{"formula": "Ni2Lu Laves phase", "sg": "No. 227", "xc": "GGA-PBE", "DOS near E_F (about ±0.2 eV) [states/eV per atom]": 0.668}
{"formula": "Pt3In", "sg": "Pm-3m", "case": "on the lattice of Ag3In", "xc": "GGA-PBEsol", "DOS near E_F (about ±0.2 eV) [states/eV per atom]": 0.861, "average v_F [10⁵ m/s]": 3.520, "ħω_p (directional average) [eV]": 4.491, "bulk resistivity × MFP, directional mean [10⁻¹⁶ Ω m²]": 10.22}